{"formula": "MgCr₃N₄", "sg": "Cmmm, no. 65", "xc": "r2SCAN", "magnetization M [μB/atom]": 0.0}
{"formula": "PtBi2", "sg": "P31m", "xc": "r2SCAN+rVV10", "volumetric mass density [g/cc]": 13.05, "E_hull (compound itself excluded from the hull) [meV atom⁻¹]": 51, "cohesive energy [eV atom⁻¹]": 3.96, "electronic DOS g(EF) [per eV per atom]": 0.30, "measured": "PtBi2 (pyrite, Pa-3): density = 13.526 g/cm³ (298 K)"}
{"formula": "Cs₄Ni₂Te₅S (1̄11) surface", "sg": "P1, no. 1", "xc": "r2SCAN+rVV10", "remark": "a learned potential puts a cut that couldn't be used 0.10 J/m² lower", "semilocal IP [eV]": 3.55, "semilocal electron affinity χ = E_vac − EC [eV]": 2.84}
{"formula": "Zn₄In₃GaAs₄Te₄", "sg": "P1, no. 1", "xc": "r2SCAN+rVV10", "mean atomic volume [Å^3/atom]": 27}
{"formula": "β-dibarium titanate", "case": "neutral O-site vacancy (VO)", "xc": "r2SCAN+U", "net magnetic moment of the vacancy supercell relative to the pristine supercell [μ_B]": 0.00}
{"formula": "Ac₂HfS₅", "sg": "Pnma, no. 62", "xc": "r2SCAN", "hydrogenic donor binding energy [meV]": 33.8, "effective Bohr radius of a hydrogenic donor [Å]": 11.0, "static relative permittivity εr screening a point charge": 19.2}
{"formula": "Ho2ScHfRe4Os4", "sg": "P3m1", "xc": "r2SCAN", "bulk modulus B0 [GPa]": 244}
{"formula": "Ba8Ni3Ta4O24", "sg": "R-3m", "xc": "r2SCAN+U", "heat of formation [eV atom⁻¹]": -2.8}
{"formula": "Cs₂Ag (0001) surface", "sg": "P3̄m1, no. 164", "xc": "r2SCAN+rVV10", "surface energy [J/m²]": 0.1}
{"formula": "Hf₂Hg", "sg": "P6₃/mmc, no. 194", "xc": "r2SCAN", "volumetric mass density [g/cc]": 13.97, "cohesive energy [eV atom⁻¹]": 4.48, "electronic DOS g(EF) [per eV per atom]": 0.681}
{"formula": "TbYSb₂", "sg": "P3̄m1, no. 164", "xc": "r2SCAN+rVV10", "remark": "4f levels left out", "calculated energy gap [eV]": 0.0}
{"formula": "LaNi₂Ir₃ (101̄0) surface", "sg": "P6/mmm, no. 191", "case": "spin polarisation off", "xc": "PBEsol", "surface energy [J/m²]": 2.4}
{"formula": "Zr₂CO₂", "sg": "P3̄m1, no. 164", "xc": "r2SCAN", "heat of formation [eV atom⁻¹]": -2.5}
{"formula": "Cu₇Au₅", "sg": "C2/m, no. 12", "xc": "r2SCAN-L", "volumetric mass density [g/cc]": 13.71, "electronic DOS g(EF) [per eV per atom]": 0.29}
{"formula": "Hf₄Ru₅Si", "sg": "R3̄m, no. 166", "xc": "a learned potential, at 300 K with vibrations, on a structure that the potential relaxed and DFT didn't", "volume at 300 K from a machine-learned potential including vibrational effects [Å^3/atom]": 16.01}
{"formula": "CuZnScO₃", "sg": "R3m, no. 160", "xc": "r2SCAN", "volumetric mass density [g/cc]": 4.95, "E_hull (compound itself excluded from the hull) [meV atom⁻¹]": 11, "cohesive energy [eV atom⁻¹]": 5.26}